- vacancy on the Si sublattice near the nitrided SiO₂/4H-SiC interface on the polar faces, 1.3 Å into the 4H-SiC from interface 2, the C face, (000-1), of 4H-SiC against nitrided SiO2, at a site bonded to 2 C + 2 N: hybrid DFT (HSE06) (remark: one site in one model; this method missed its lab check) isotropic C1̄3 hyperfine coupling of the atom with the most spin at charge state -1 137.9 MHz